Computed values

trigonal Ca4Mg2Sb2S3 [P-3m1], start: r²SCAN by G0W0 from r2SCAN -> min. Eg^dir (G0W0, r2SCAN start) 2.71 eV, offset of the smallest direct gap above the band gap in G0W0 starting from r2SCAN 0.54 eV
zircon-type hafnium(IV) silicate by G0W0 from r2SCAN -> min. Eg^dir (G0W0, r2SCAN start) 8.59 eV, offset of the smallest direct gap above the band gap in G0W0 starting from r2SCAN 0.37 eV